Calculated properties

At the r2SCAN level, BaFe2P4Rh2Sr (space group C222, orthorhombic) shows a computed band-gap energy of 0.00 eV.
At the HSE06 level, CdLiRbSSe (space group C2221, orthorhombic) shows a computed band-gap energy of 2.72 eV.
According to r2SCAN+rVV10, Sn2S3 (ditin trisulfide) (space group P-3m1, trigonal) has a computed band-gap energy of 0.00 eV. When Sn2S3 (Pnma) is measured, the band gap is 1.09 eV.
At the HSE06 level, Mg3Zn2O5 (space group C2/m) (+0.75% biaxial strain in the (010) plane) shows a computed band-gap energy of 4.31 eV.